DFT results

compound	space group	system	theory	computed smallest direct gap [eV]
SnSi3O8	Immm	-3% biaxial strain in the (001) plane, other dimensions held	MS2	4.664